First-principles data

G0W0@ωB97X-D3(BJ)//ωB97X-D3(BJ) predicts that gaseous CHI (name: iodomethylene) (remark: not checked against measurements; a ground state's spin is unsure) has an IE of occupied level 6, numbered from the top with degenerate levels merged of 23.6 eV.